| Formula | Space group | Functional | Remark | Hill shear modulus [GPa] | VRH Young's modulus [GPa] | Single-crystal elastic constant C11 [GPa] | Single-crystal elastic constant C12 [GPa] | Single-crystal elastic constant C13 [GPa] | Single-crystal elastic constant C33 [GPa] |
|---|---|---|---|---|---|---|---|---|---|
| LaFeGa5 | P4/mmm | MACE-MPA-0 (machine-learned potential) | not the ground state | 51.25 | 124.2 | 145.4 | 25.88 | 41.08 | 138.7 |
| SrMg2Y | P4/mmm | MACE-MPA-0 (machine-learned potential) | - | 17.46 | 43.64 | 43.53 | 22.93 | 22.60 | 38.81 |